{"formula": "a-In-Ga-O (cation ratio In:Ga = 3:1)", "case": "H atom (neighbours Ga at 1.62 Å (which has 3 O), In at 2.01 Å (5 O); nearest O at 2.75 and 2.76 Å) at an O vacancy holding one H (charge +1; as H on metal; the missing O was bonded to 1 In and 2 Ga; nearest metals Ga at 1.7 Å, In at 2.2 Å, Ga at 2.4 Å, Ga at 2.7 Å and Ga at 3.5 Å)", "xc": "HSE06 on r2SCAN geometries", "remark": "such values missed their lab check, which had only other elements; a learned potential made the glass", "²H C_Q [MHz]": 0.069, "electric field gradient asymmetry parameter": 0.35}
{"formula": "amorphous oxide with a metal composition of In:Ga:Zn = 5:1:6", "case": "H atom (neighbours Ga at 1.67 Å (which has 3 O), In at 1.87 Å (4 O); nearest O at 2.72 and 2.73 Å) at an O vacancy holding two H (charge +2; as one H on metal and a hydroxyl; the missing O was bonded to 2 In and 1 Ga; nearest metals Ga at 1.7 Å, In at 2.1 Å, Zn at 3.2 Å, In at 3.3 Å and Zn at 3.4 Å)", "xc": "LAK on r2SCAN geometries", "remark": "such values missed their lab check, which had only other elements; a learned potential made the glass", "²H C_Q [MHz]": 0.073, "electric field gradient asymmetry parameter": 0.32}
{"formula": "InGaZnO4 (amorphous, low density, 4.75 g/cm³)", "case": "H atom (of a hydroxyl; nearest O at 0.976 and 2.17 Å; its O has In at 2.24 Å (which has 6 O), In at 2.25 Å (6 O), In at 2.26 Å (5 O)) at interstitial H (charge -1; as a hydroxyl; nearest metals In at 2.7 Å, In at 2.8 Å, In at 2.8 Å, Ga at 2.8 Å and Ga at 2.9 Å)", "xc": "HSE06 on r2SCAN geometries", "remark": "such values missed their lab check, which had only other elements; a learned potential made the glass; it may ionize in a larger cell; metals trap two of the electrons, and in HSE06 such forms are almost never as stable as charge +1; includes a lasting rearrangement of the glass", "²H C_Q [MHz]": 0.268, "electric field gradient asymmetry parameter": 0.04}
{"formula": "amorphous In-Ga-Zn oxide (In:Ga:Zn = 4:2:3)", "case": "H atom (neighbours Ga at 1.58 Å (which has 3 O), Zn at 1.94 Å (3 O); nearest O at 2.59 and 2.81 Å) at an O vacancy holding two H (charge +2; as one H on metal and a hydroxyl; the missing O was bonded to 1 In, 1 Ga and 2 Zn; nearest metals Ga at 1.8 Å, Zn at 2.1 Å, In at 2.5 Å, Zn at 2.9 Å and Zn at 3.5 Å)", "xc": "HSE06 on r2SCAN geometries", "remark": "such values missed their lab check, which had only other elements; a learned potential made the glass", "²H C_Q [MHz]": 0.073, "electric field gradient asymmetry parameter": 0.30}
{"formula": "Ga2O3 with an amorphous structure", "case": "H atom (neighbours Ga at 1.56 Å (which has 3 O), Ga at 1.92 Å (4 O); nearest O at 2.20 and 2.56 Å) at an O vacancy holding two H (charge +2; as one H on metal and a hydroxyl; the missing O was bonded to 4 Ga; nearest metals Ga at 1.8 Å, Ga at 2.1 Å, Ga at 2.2 Å, Ga at 2.4 Å and Ga at 3.3 Å)", "xc": "HSE06 on r2SCAN geometries", "remark": "such values missed their lab check, which had only other elements; a learned potential made the glass", "²H C_Q [MHz]": 0.084, "electric field gradient asymmetry parameter": 0.34}
{"formula": "amorphous oxide with a metal composition of In:Ga:Zn = 1:3:2", "case": "H atom (of a hydroxyl; nearest O at 1.016 and 1.47 Å; its O has Zn at 1.98 Å (which has 4 O), Ga at 2.08 Å (5 O), In at 2.21 Å (5 O)) at interstitial H (charge -1; as a hydroxyl; nearest metals Zn at 2.2 Å, Ga at 2.5 Å, Ga at 2.7 Å, In at 2.8 Å and Ga at 3.0 Å)", "xc": "LAK on r2SCAN geometries", "remark": "such values missed their lab check, which had only other elements; a learned potential made the glass; it may ionize in a larger cell; metals trap two of the electrons, and in HSE06 such forms are almost never as stable as charge +1; includes a lasting rearrangement of the glass", "²H C_Q [MHz]": 0.151, "electric field gradient asymmetry parameter": 0.01}
{"formula": "amorphous In-Ga-Zn oxide (In:Ga:Zn = 1:1:2)", "case": "H atom (neighbours Zn at 1.72 Å (which has 3 O), In at 2.06 Å (4 O), In at 2.28 Å (5 O); nearest O at 2.63 and 2.79 Å) at an O vacancy holding two H (charge +2; as one H on metal and a hydroxyl; the missing O was bonded to 3 In and 1 Zn; nearest metals Zn at 1.9 Å, In at 2.0 Å, In at 2.3 Å, In at 2.9 Å and Zn at 3.7 Å)", "xc": "HSE06 on r2SCAN geometries", "remark": "such values missed their lab check, which had only other elements; a learned potential made the glass", "²H C_Q [MHz]": -0.034, "electric field gradient asymmetry parameter": 0.85}
{"formula": "amorphous oxide with a metal composition of In:Ga:Zn = 4:1:1", "case": "H atom (neighbours In at 1.86 Å (which has 5 O), In at 1.89 Å (5 O); nearest O at 2.33 and 2.45 Å) at an O vacancy holding one H (charge -1; as H on metal; the missing O was bonded to 3 In and 1 Ga; nearest metals In at 1.6 Å, In at 1.7 Å, In at 2.5 Å, In at 3.3 Å and In at 3.4 Å)", "xc": "LAK on r2SCAN geometries", "remark": "such values missed their lab check, which had only other elements; a learned potential made the glass; it may ionize in a larger cell; metals trap two of the electrons, and in HSE06 such forms are almost never as stable as charge +1", "²H C_Q [MHz]": 0.053, "electric field gradient asymmetry parameter": 0.57}
{"formula": "a-In-Ga-O (cation ratio In:Ga = 1:1)", "case": "H atom (of a hydroxyl; nearest O at 0.979 and 1.80 Å; its O has In at 2.17 Å (which has 6 O), In at 2.29 Å (7 O), In at 2.31 Å (5 O)) at interstitial H (charge -1; as a hydroxyl; nearest metals In at 2.4 Å, Ga at 2.5 Å, In at 2.5 Å, In at 2.7 Å and Ga at 3.0 Å)", "xc": "LAK on r2SCAN geometries", "remark": "such values missed their lab check, which had only other elements; a learned potential made the glass; metals trap two of the electrons, and in HSE06 such forms are almost never as stable as charge +1; includes a lasting rearrangement of the glass", "²H C_Q [MHz]": 0.246, "electric field gradient asymmetry parameter": 0.08}
{"formula": "amorphous oxide with a metal composition of In:Ga:Zn = 1:4:1", "case": "H atom (neighbours Ga at 1.67 Å (which has 4 O), Ga at 1.72 Å (4 O); nearest O at 2.49 and 2.55 Å) at an O vacancy holding two H (charge +2; as one H on metal and a hydroxyl; the missing O was bonded to 1 In and 2 Ga; nearest metals Ga at 1.6 Å, Ga at 2.0 Å, In at 2.6 Å, Ga at 3.2 Å and Ga at 3.3 Å)", "xc": "HSE06 on r2SCAN geometries", "remark": "such values missed their lab check, which had only other elements; a learned potential made the glass", "²H C_Q [MHz]": 0.104, "electric field gradient asymmetry parameter": 0.02}
{"formula": "amorphous In-Ga-Zn oxide (In:Ga:Zn = 2:2:1)", "case": "H atom (of a hydroxyl; nearest O at 0.995 and 1.74 Å; its O has Ga at 1.92 Å (which has 5 O), Zn at 2.00 Å (4 O)) at interstitial H (charge +1; as a hydroxyl; nearest metals Ga at 2.3 Å, Zn at 2.5 Å, Zn at 2.9 Å, In at 3.0 Å and In at 3.1 Å)", "xc": "HSE06 on r2SCAN geometries", "remark": "such values missed their lab check, which had only other elements; a learned potential made the glass", "²H C_Q [MHz]": 0.210, "electric field gradient asymmetry parameter": 0.07}
{"formula": "a-In-Zn-O (cation ratio In:Zn = 1:5)", "case": "H atom (neighbours Zn at 1.72 Å (which has 3 O), Zn at 1.91 Å (4 O); nearest O at 2.48 and 2.59 Å) at interstitial H (charge -1; as H on metal; nearest metals Zn at 1.7 Å, Zn at 1.9 Å, Zn at 2.3 Å, Zn at 2.6 Å and Zn at 3.1 Å)", "xc": "LAK on r2SCAN geometries", "remark": "such values missed their lab check, which had only other elements; a learned potential made the glass; usually not the lowest form at this charge", "²H C_Q [MHz]": 0.050, "electric field gradient asymmetry parameter": 0.12}